[DFT-r2SCAN] orthorhombic Pt4Ni2Si3 [Amm2, orthorhombic] (remark: doubtful: it includes the strain energy of another functional's geometry): formation energy referenced to the P-62m phases of Pt2Si and Ni2Si = 11.40 meV per atom